First-principles data

At the PBEsol level, Pd3Nb2Se8 [Pbam] (+1% biaxial strain in the (001) plane) shows a cell volume per atom of 22.6 A^3/atom.
At the HSE06 level, rutile GeO2 [P42/mnm] shows a calculated minimum direct energy gap of 2.710 eV. Experiment gives it a band gap of 4.68 eV (rutile).